DFT results

Task: estimate the GGA-PBEsol result for the (001) surface of Ba3Sr (Cmcm) (6.8 Å film).
Answer: E_vac − EF 2.46 eV

Q: What does RPA@r2SCAN give for monoclinic TaNbS₄ (Pm) (remark: doubtful: the cells may differ in a second way, such as a distortion that only some of them made, so their differences needn't come from the stated change)?
A: The excess enthalpy over a mechanical mixture of R3m TaS₂ and R3m NbS₂ is -1.781 meV atom⁻¹.

Task: estimate the r²SCAN result for zinc at the aluminum position (site 1 of 2) in tetragonal GaAl₄N₂P₃ (I4̄m2) (1 in 20) (remark: doubtful).
Answer: net magnetic moment of the simulation cell (spin only) 0.333 μB and maximum spin magnetic moment on a single atom 0.037 μB

Q: What does GGA-PBEsol give for tetragonal MgTiIrPt(100) surface (I4̄m2) (4.1 Å film)?
A: The electronic density of states near the Fermi level (within about 0.2 eV) is 0.643 states/eV per atom.